Simulation summary

Crystal & System & Functional & Remark & BDE(0 K) [eV] \\
\hline
gas-phase dissociation Ga(CH2Ph)Cl2 → GaCl2 + CH2Ph & - & PBE0-D3(BJ)//ωB97X-D3(BJ) & not checked against measurements & 2.55 \\
the gas-phase dissociation SnMe3(OAc) → SnMe3 + OAc & - & r2SCAN-D4//ωB97X-D3(BJ) & not checked against measurements & 3.77 \\
dissociation of BFCl$_2$ into BFCl and Cl in the gas phase & - & r2SCAN-D4//ωB97X-D3(BJ) & not checked against measurements & 5.04 \\
gas-phase dissociation BF3(NHMe2) → BF2(NHMe2) + F & - & r2SCAN-D4//ωB97X-D3(BJ) & not checked against measurements & 7.18 \\
the gas-phase dissociation MoOBr3 → MoBr3 + O & - & CCSD(T)//ωB97X-D3(BJ) & not checked against measurements; some of this molecule's thresholds have a large triples correction & 6.21 \\
dissociation of AlH$_2$I into AlH$_2$ and I in the gas phase & - & CCSD(T)//ωB97X-D3(BJ) & not checked against measurements & 3.58 \\
gas-phase dissociation Ir(hfac)(CO)2 → Ir(CO)2 + hfac & hfac: hexafluoroacetylacetonato & ωB97M-V//ωB97X-D3(BJ) & not checked against measurements & 4.54 \\
gas-phase dissociation Cu(CNMe) → Cu + CNMe & CNMe: methyl isocyanide & r2SCAN-D4//ωB97X-D3(BJ) & not checked against measurements & 1.14 \\